We ran r2SCAN with spin–orbit coupling on ε-Cu<sub>3</sub>Sn (No. 59) (r2SCAN structure, axes a < c < b) and found that its ballistic conductance per unit area across the (001) plane is 0.728 ×10¹⁵ S/m², its ballistic conductance per unit area across the (100) plane is 0.741 ×10¹⁵ S/m², its ballistic conductance per unit area across the (010) plane is 0.789 ×10¹⁵ S/m², its ballistic conductance per unit area across the (110) plane is 0.790 ×10¹⁵ S/m², its ballistic conductance per unit area across the (101) plane is 0.778 ×10¹⁵ S/m² and its ballistic conductance per unit area across the (011) plane is 0.750 ×10¹⁵ S/m².

We ran HSE06 on ZrReSi (No. 189) (r2SCAN structure) and found that its ballistic conductance per unit area across the (0001) plane is 0.276 ×10¹⁵ S/m², its ballistic conductance per unit area across the (10-10) plane is 0.134 ×10¹⁵ S/m², its ballistic conductance per unit area across the (11-20) plane is 0.140 ×10¹⁵ S/m² and its ballistic conductance per unit area across the (10-11) plane is 0.260 ×10¹⁵ S/m².

We ran r²SCAN on Ni2ZrSn (Fm-3m) (r2SCAN structure) and found that its ballistic conductance per unit area across the (001) plane is 0.528 ×10¹⁵ S/m², its ballistic conductance per unit area across the (110) plane is 0.541 ×10¹⁵ S/m² and its ballistic conductance per unit area across the (111) plane is 0.565 ×10¹⁵ S/m².

When SrHg<sub>2</sub> (No. 74) (r2SCAN structure, axes a < b < c) is calculated with PBEsol, the ballistic conductance per unit area across the (001) plane is 0.414 ×10¹⁵ S/m², the ballistic conductance per unit area across the (100) plane is 0.421 ×10¹⁵ S/m², the ballistic conductance per unit area across the (010) plane is 0.396 ×10¹⁵ S/m², the ballistic conductance per unit area across the (110) plane is 0.456 ×10¹⁵ S/m², the ballistic conductance per unit area across the (101) plane is 0.430 ×10¹⁵ S/m² and the ballistic conductance per unit area across the (011) plane is 0.448 ×10¹⁵ S/m².

When Nb<sub>2</sub>CAs MAX phase (r2SCAN structure) is calculated with HSE06, the ballistic conductance per unit area across the (0001) plane is 0.629 ×10¹⁵ S/m², the ballistic conductance per unit area across the (10-10) plane is 0.546 ×10¹⁵ S/m², the ballistic conductance per unit area across the (11-20) plane is 0.547 ×10¹⁵ S/m² and the ballistic conductance per unit area across the (10-11) plane is 0.556 ×10¹⁵ S/m².

We ran LAK on φ-AgIn<sub>2</sub> (remark: not checked against measurements) and found that its ballistic conductance per unit area across the (001) plane is 0.827 ×10¹⁵ S/m², its ballistic conductance per unit area across the (100) plane is 0.798 ×10¹⁵ S/m², its ballistic conductance per unit area across the (110) plane is 0.732 ×10¹⁵ S/m², its ballistic conductance per unit area across the (101) plane is 0.780 ×10¹⁵ S/m², its ballistic conductance per unit area across the (111) plane is 0.794 ×10¹⁵ S/m² and its ⟨G/A⟩ in the ballistic limit, averaged over all plane normals is 0.787 ×10¹⁵ S/m².

We ran HSE06 on LuOs<sub>3</sub>B<sub>2</sub> (No. 191) (r2SCAN structure) and found that its ballistic conductance per unit area across the (0001) plane is 0.741 ×10¹⁵ S/m², its ballistic conductance per unit area across the (10-10) plane is 0.562 ×10¹⁵ S/m², its ballistic conductance per unit area across the (11-20) plane is 0.573 ×10¹⁵ S/m² and its ballistic conductance per unit area across the (10-11) plane is 0.690 ×10¹⁵ S/m².

When YNi<sub>4</sub>Si (No. 65) (r2SCAN structure, axes c < a < b) is calculated with r2SCAN with spin–orbit coupling, the ballistic conductance per unit area across the (001) plane is 0.677 ×10¹⁵ S/m², the ballistic conductance per unit area across the (100) plane is 0.577 ×10¹⁵ S/m², the ballistic conductance per unit area across the (010) plane is 0.725 ×10¹⁵ S/m², the ballistic conductance per unit area across the (110) plane is 0.608 ×10¹⁵ S/m², the ballistic conductance per unit area across the (101) plane is 0.643 ×10¹⁵ S/m² and the ballistic conductance per unit area across the (011) plane is 0.714 ×10¹⁵ S/m².